Calculated properties

Calculations on Mo1 O8 Pb2 W1 [I-4, no. 82] with DFT-PBE yield an electron band mass of 1.20 m0.

Calculations on a 2D form of ordered In0.5Ga0.5S [R3m, no. 160] (3 layers) with PBE+D3(BJ) yield an electron band mass of 0.21 m0.

With DFT-PBEsol, we obtain for Hf1 O2 S6 Ti1 Zr2 [C2, no. 5] an electron band mass of 0.40 m0.

Calculations on La4 O1 S5 [Cm, no. 8] with DFT-PBE yield an electron band mass of 0.91 m0.

Calculations on YScAl2N4 [Cmmm] with DFT-PBEsol yield an electron band mass of 0.24 m0.

Calculations on a 2D form of Al1 Cl3 [C2/m, no. 12] (4 layers) with r2SCAN+D3(BJ) yield an electron band mass of 1.09 m0.

With DFT (LDA), we obtain for ordered Al0.5In1.5O3 [R3, no. 146] an electron band mass of 0.22 m0.

Calculations on a 2D form of Hf1 Pt1 S4 [P2/m, no. 10] (3 layers) with optB88-vdW (remark: doubtful: the cells may differ in a second way, such as a distortion that only some of them made, so their differences needn't come from the stated change) yield an electron band mass of 0.41 m0.

Calculations on HfGe5N4O6 [Cm] with DFT-PBEsol yield an electron band mass of 0.25 m0.

With SCAN, we obtain for O4 Si1 Ti1 [Cmmm, no. 65] an electron band mass of 0.90 m0.

With DFT-PBE, we obtain for Sb2 Sc2 Se3 Te3 [Pm, no. 6] an electron band mass of 0.45 m0.

With WC, we obtain for Ga1 Hg1 In1 Te4 [I-4, no. 82] an electron band mass of 0.05 m0.

Calculations on O7 S1 Si2 Sn1 Zr1 [Cm, no. 8] with SCAN yield an electron band mass of 0.57 m0.

With DFT-PBEsol, we obtain for α-cristobalite GeO2 [P41212] an electron band mass of 0.47 m0.

With PBEsol+D3(BJ), we obtain for a sheet of BiSb3Se2Te4 [Cm] (2 layers) an electron band mass of 0.08 m0.

With DFT-r2SCAN, we obtain for Tl3AsSeS2 [Cm] an electron band mass of 0.74 m0.

With PBE+D3, we obtain for Cd1 Li2 O4 Si1 [C222_1, no. 20] an electron band mass of 0.47 m0.

Calculations on a 2D form of 4H-PbI2 [P6_3mc, no. 186] (1 layer) with r2SCAN+D3(BJ) yield an electron band mass of 0.28 m0.

With DFT (LDA), we obtain for a 2D form of Bi1 Sb1 Te3 [R3m, no. 160] (3 layers) an electron band mass of 0.08 m0.

Calculations on Cd3Zn2S3Se2 [R3m] with DFT-PBEsol yield an electron band mass of 0.10 m0.

Calculations on MgCu2TiO4 [C2/m] with DFT-PBE yield an electron band mass of 0.82 m0.

Calculations on As1 Ba6 N2 P1 [Fm-3m, no. 225] with mBJ yield an electron band mass of 0.36 m0.

Calculations on I2 S1 Sb2 Se1 [Pmc2_1, no. 26] with PBE+D3 yield an electron band mass of 0.32 m0.

Calculations on H2 K1 Na1 S2 [Pm, no. 6] with DFT-PBE yield an electron band mass of 0.39 m0.